First-principles data

At the DFT (r2SCAN) level, the (001) facet of U₃Si₂C₂ (#139) (outermost layer half a plane of U, subsurface Si, U and C) shows a surface energy per unit area of 1.68 J/m2. At the DFT (r2SCAN) level, the (100) facet of Y₂MgGe₂ (#127) (outermost layer half a plane of Mg, subsurface Ge) shows an out-of-plane displacement of outer magnesium atoms (positive away from the slab centre) of -0.09 Å.